Simulation summary

Within r2SCAN with HSE06 band edges, the point defect Cl(Se) in OsSbSe in P21/c, #14 is found to have a number of unpaired electrons in the +1 charge state of 0.00, a number of unpaired electrons in the 0 charge state of 1 and a number of unpaired electrons in the -1 charge state of 0.00.